DFT results

When missing oxygen atom in the amorphous InGaZnO4 network (average over 3 sites, each O site surrounded by 2 In + 1 Ga) is calculated with HSE06 (remark: a learned potential made the glass; not checked against measurements; the RPA puts such levels lower in energy; some of its traps are shallow in r2SCAN, and may ionise in a larger cell), the transition level ε(+2/0) measured down from the CBM is 0.03 eV and the E_CBM − ε(+2/0), with any energy-lowering hop made in each charge state is -0.17 eV.